{"compound": "amorphous InGaZnO4 of low density (5.24 g/cm³)", "system": "O atom (of a hydroxyl; neighbours Zn at 2.03 Å (which has 4 O), Zn at 2.08 Å (4 O), Zn at 2.10 Å (4 O); H at 0.966 Å; 0.97 Å from the defect) at interstitial H (charge +1; as a hydroxyl; nearest metals Zn at 2.7 Å, Zn at 2.7 Å, Zn at 2.7 Å, Zn at 3.5 Å and In at 3.8 Å)", "method": "HSE06 ΔSCF on r2SCAN geometries", "remark": "a learned potential made the glass; without the cell's charged background, about 0.2 eV higher per unit of positive charge", "ΔBE(O 1s) relative to the O mean in the defect-free film [eV]": 1.89}